TaZnAl2 [P4/mmm, no. 123] was studied in BEEF-vdW, where its calculated band gap equals 0.00 eV.
Within DFT-r2SCAN, BaZnCd6 [P4/mmm, no. 123] is found to have a density of states within about 0.2 eV of the Fermi level of 0.458 states/eV per atom.